compound, system, theory, remark, result
amorphous SiO2 with 4.1 OH groups/nm², "N atom (in C11H24N3Zr; bonded to 2 C and Zr; N-C 1.44 Å, N-Zr 2.08 Å) of reacted ZrCp(NMe2)3 (turned into C11H24N3Zr (with H from the slab, on O)), surface coverage 0.69 nm⁻²", PBEsol ΔSCF on r2SCAN+rVV10 geometries, "not checked against measurements; one small patch, and a learned potential made the glass; the surface is metastable, as it has a lower form; other products may be lower", ΔEB(N 1s) referenced to the mean of 3 N atoms bonded to 2 C and Zr in gas-phase CpZr(NMe2)3 -0.49 eV
bare monoclinic-phase HfO2 (001) substrate, "N atom (in C3H10NSi; bonded to H and Si, and to 2 Hf of the surface) of reacted SiMe3(NHSiMe3) (split into C3H10NSi (on Hf) and C3H9Si (on O)), surface coverage 0.95 nm⁻²", HSE06 ΔSCF on r2SCAN+rVV10 geometries, "not checked against measurements; the surface is metastable, as it has a lower form; other products may be lower", N 1s BE shift relative to N bonded to H and 2 Si in gaseous SiMe3(NHSiMe3) -0.30 eV